Computed values

La2ThSnS3 [Cc] by HSE → calculated minimum direct energy gap 0.52 eV
Sr2MgMn2Bi2O2 [I4/mmm], double counting: following, kelvin: 600 by PBEsol+DMFT at 600 K, paramagnetic → paramagnetic DFT+DMFT gap 0.6 eV, largest long-lived local moment along one axis in paramagnetic DMFT 4.7 μ_B, largest equal-time local moment ⟨m_z²⟩^(1/2) from dynamical mean-field theory (DMFT) 4.70 μ_B
Tl2CrTiCl6 [C2/m] by r²SCAN → atomic volume 26.2 Å3/atom
Ti5Se4 (titanium selenide) [I4/m] by r²SCAN → D_calc 5.63 g/cc, energy relative to competing phases -14 meV/atom, E_coh per atom 4.90 eV/atom, D(EF) 0.74 per eV per atom
AgMn3O6 (silver manganese oxide) [P2/m] by r2SCAN+U → ΔHf -1.59 eV/atom
Ca2FePt7P3 (calcium iron platinum phosphide) [I-4m2] by r²SCAN → atomic volume 16.7 Å3/atom
RhPtCd2H2 [P4/mmm] by r²SCAN → atomic volume 12.5 Å3/atom
NaRu2Si2 (sodium ruthenium silicide) [I4/mmm] by r²SCAN → magnetic moment 0.00 μB/atom
intermetallic ScPd2Au7 [Cmmm] by r²SCAN → atomic volume 17.1 Å3/atom
CaMoF6 (calcium molybdenum fluoride) [P-1] by r2SCAN+U → atomic volume 17.1 Å3/atom
BaPaNbO6 (barium protactinium niobium oxide) [P-6c2] by r²SCAN → magnetic moment 0.00 μB/atom
Co3Mn4O8 [R-3m] by r2SCAN+U → magnetic moment 0.60 μB/atom
LaCrTeO6 [P312] by r2SCAN+U → ΔHf -2.41 eV/atom
Cs2TlIO6 [Fm-3m] by r2SCAN+rVV10 → ΔHf -0.91 eV/atom
CsTl4F5 [I4] by HSEsol → magnetic moment 0.00 μB/atom
Cu3UO6 [R-3] by r2SCAN+U → ΔHf -1.55 eV/atom